1. ordered Cd0.75Zn0.25O in Pmn2_1, (110) surface plane: r2SCAN meta-GGA specific surface energy 1.0 J/m2
2. La2Al2Ge3 in C2/m: r2SCAN+rVV10 heat of formation -0.7 eV atom⁻¹
3. PrBi3Se6 in P2_1/m: HSE06 hybrid DFT (remark: 4f levels left out) calculated band gap Eg 1.4 eV
4. Nd4ZnS3 in I4/mmm: r2SCAN meta-GGA V/N 25 Å3/atom
5. gallium orthovanadate (GaVO4) in I-4: DD-r2SCANH with spin-orbit coupling calculated band gap Eg 7.1 eV
6. pyrite-type GeN2 in Pa-3: DD-r2SCANH with spin-orbit coupling bandgap difference (lowest direct − fundamental, DD-r2SCANH) 0.51 eV
7. Y2Ti3O9 in Pnma: HSE06 hybrid DFT V/N 12 Å3/atom
8. Bi8Te3 in R-3m: HSE06+D3 (remark: without scattering by electrons, k-mesh untested; metallic, and in good metals electrons carry most of the heat; the lattice part leaves out scattering by electrons, so may be too high) κph(300 K) along a from HSE06 Boltzmann transport calculations 2.91 W m⁻¹ K⁻¹, lattice thermal conductivity along the b axis at 300 K from the Boltzmann transport equation with HSE06 2.91 W m⁻¹ K⁻¹, HSE06 lattice thermal conductivity κ_lat in the c direction at 300 K from the phonon Boltzmann equation 2.65 W m⁻¹ K⁻¹, lattice thermal conductivity (LTC) along the highest-LTC direction, HSE06-BTE, 300 K 2.91 W m⁻¹ K⁻¹, average isotopically pure lattice thermal conductivity at 300 K (BTE, HSE06) 2.83 W m⁻¹ K⁻¹
9. HfZrN in P3m1: r2SCAN meta-GGA total magnetic moment per atom 0.1 μB/atom
10. RuP4 in P21/c, temperature: 300, mass of: Ru, mass: 190.2: Boltzmann equation in r2SCAN, with Ru's mass set to 190.2 off-diagonal share of the phonon thermal conductivity at 300 K from r2SCAN Boltzmann transport with one atomic species assigned a different mass 1.35 %, four-phonon contribution to the total scattering rate of heat-carrying phonons at 300 K with one element's mass modified (BTE, r2SCAN) 1.4 %, phonon MFP at 50% κL accumulation at 300 K from the r2SCAN BTE with the atomic mass of one element modified 194.6 nm, κph,a (300 K, r2SCAN BTE, modified mass for one atomic species) 21.79 W m⁻¹ K⁻¹, b-axis lattice thermal conductivity at 300 K (BTE, r2SCAN) with the atomic mass of one element changed 16.90 W m⁻¹ K⁻¹, c-axis lattice thermal conductivity at 300 K from the Boltzmann transport equation in r2SCAN with the atomic mass of one element altered 21.62 W m⁻¹ K⁻¹
11. PbB2Se4 in Pmna: r2SCAN meta-GGA conduction-band effective mass 0.31 m₀
12. Ba8Bi4OF2 in I4/mmm: r2SCAN+rVV10 total magnetic moment per atom 0.0 μB/atom